InLiLu<sub>4</sub>S<sub>8</sub> (F-43m, cubic); optB88-vdW; mean electron mass 0.22 electron masses